Computed values

When 3C-SiC:NV⁻ (side Sn, back Sn+Sn, strain ε = (+0.6%, +0.6%, 0%)) is calculated with our DFT code (PBE, 216 sites), the axial zero-field splitting (ZFS) constant D is 1050 MHz and the rhombic zero-field splitting is 65.1 MHz.
When VV⁰ in 3C-SiC with side Ge and back Sn at (+1.5, −1.3, −1)% strain is calculated with VASP (PBE), the axial zero-field splitting (ZFS) constant D is 1601 MHz and the rhombic zero-field splitting is 122 MHz.
We ran PBE spin-spin tensor on the negatively charged NV center in diamond at a strain of (+1%, +1%, +1%) and found that its axial zero-field splitting (ZFS) constant D is 2896 MHz.